DFT results

wurtzite aluminium nitride, defect pair of a native nitrogen interstitial and a zirconium substitutional on aluminum (N_i–Zr_Al), charge +1, spin 1/2, about C1 symmetry, nucleus: N with 1 N at 1.34 Å, 2 Al at 1.87 to 1.91 Å and 1 Zr at 2.16 Å, part of the defect, 1.34 Å from the atom with the most spin by PBEsol on HSE06 geometries (remark: the sign means little, as η is near 1) => ¹⁴N nuclear quadrupole coupling constant -2.83 MHz